Computed values

| Crystal | Symmetry | Theory | Theoretical band gap, with any spin-orbit shift, less the depth of the self-trapped hole's level [eV] |
|---|---|---|---|
| KTeF<sub>5</sub> | P4/nmm | derived from HSE06, and from the study of self-trapping (r2SCAN+rVV10, with the carrier's self-interaction removed), with any spin-orbit correction | 2.56 |